Simulation summary

We ran HSE06 on triclinic In4BiSb3O16 (space group P-1) and found that its calculated band gap with spin-orbit coupling is 2.11 eV. We ran HSE06 on cubic ordered Hg0.875Cd0.125Ga2O4 (space group P-43m) and found that its calculated band gap with spin-orbit coupling is 2.28 eV.